Computed values

Crystal & Symmetry & Functional & Remark & Formation energy [eV per atom] \\
\hline
Zr2SnC MAX phase & P63/mmc & hybrid DFT (HSE06) & doubtful: it includes the strain energy of another functional's geometry & -0.93 \\
InGaNAs & Pmn2$_{1}$ & r2SCAN+SOC & - & -0.23 \\